HSE06 ΔSCF on r2SCAN+rVV10 geometries predicts that a surface N atom (bonded to 2 Si, and to Al of the adsorbate; 0.4 Å below the adsorbate-free surface's top heavy atom; one of 3 alike) beside reacted AlEt3 (split into Al (on N) and 3 × C2H5 (on Si)) on clean β-Si3N4(0001) slab (0.67 nm⁻² coverage) (remark: its lab check passed, but had no case like this; the surface is metastable, as it has a lower form; other products may be lower) has an EB(N 1s) (adsorbate-free surface E_vac = 0, calibrated to one experimental line) of 402.47 eV and a N 1s BE shift from the substrate signal of -0.19 eV. RPBE ΔSCF on r2SCAN+rVV10 geometries gives a surface N atom (bonded to 2 H and 3 Ti; donating 2 H bonds to O; 0.1 Å above the adsorbate-free surface's top heavy atom) beside reacted MeSO3H (split into CH3O3S (with no bond to the surface) and H (on N)) on TiN(111), with a full layer of NH in the places of the next N (coverage 1.08 per nm²) (remark: its lab check passed, but had no case like this; an idealized termination; other products may be lower) a N 1s core-level binding energy relative to EF (calibrated against one experimental peak) of 397.59 eV and a N 1s BE shift from the substrate signal of 0.37 eV. PBEsol ΔSCF on r2SCAN+rVV10 geometries gives an N atom (in C4H13N2OSn; bonded to 2 C and Sn, and to Zn of the surface) of the adsorbed product of the step O-Sn(NMe2)3* + H2O → O-Sn(NMe2)2(OH)* + HNMe2 (earlier: Sn(NMe2)4 binds at O-H and loses NMe2 as HNMe2) on hydroxylated wurtzite ZnO(0001) surface with 5.6 OH per nm² in bridge sites (0.92 nm⁻² coverage) (remark: its lab check passed, but had no case like this; the slab has an unscreened polarization field; the slab's own field lowers the top's lines by roughly 0.2 eV against the substrate's; the product may have lower forms) an EB(N 1s) (adsorbate-free surface E_vac = 0, calibrated to one experimental line) of 401.64 eV. PBEsol ΔSCF on r2SCAN+rVV10 geometries gives an N atom (in C2H6N; bonded to 2 C, and to Si of the surface) of reacted HfCp(NMe2)3 (split into C9H17FHfN2 (with F from the slab, with no bond to the surface) and C2H6N (on Si)) on Si(100)-(2×1), with one F on each dimer atom (coverage 0.85 per nm²) (remark: its lab check passed, but had no case like this; other products may be lower) an EB(N 1s) (adsorbate-free surface E_vac = 0, calibrated to one experimental line) of 404.09 eV. PBEsol ΔSCF on r2SCAN+rVV10 geometries predicts that an N atom (bonded to 2 C and Ta, and to Hf of the surface) of intact adsorbed Ta(NMe2)5 on HfO2 (amorphous, 6.7 surface OH per nm²) (0.84 nm⁻² coverage) (remark: its lab check passed, but had no case like this; one small patch, and a learned potential made the glass; a bond of the surface opens) has an EB(N 1s) (adsorbate-free surface E_vac = 0, calibrated to one experimental line) of 402.70 eV. r2SCAN ΔSCF on r2SCAN+rVV10 geometries gives an N atom (in a molecule with no bond to the surface; bonded to 2 H and C; accepting an H bond from O, donating an H bond to O) of intact adsorbed ethylenediamine on α-cristobalite SiO2(101) slab with single (Q3) silanols at a coverage of 4.9 nm⁻² (0.61 nm⁻² coverage) (remark: its lab check passed, but had no case like this) an EB(N 1s) (adsorbate-free surface E_vac = 0, calibrated to one experimental line) of 405.11 eV.